Calculations on an In atom (bonded to 4 O; to 5 O without the defect; 2.67 Å from the defect) at an O vacancy (charge +2; the missing O was bonded to 2 In and 2 Ga; nearest metals Ga at 2.2 Å, In at 2.3 Å, Ga at 2.3 Å, In at 2.7 Å and Zn at 3.0 Å) in InGaZnO4 (amorphous) with r²SCAN (remark: such values missed their lab check, which had only other elements; a learned potential made the glass; includes a lasting rearrangement of the glass) yield a quadrupole coupling C_Q of ¹¹⁵In of 184 MHz and a field-gradient asymmetry η of 0.88.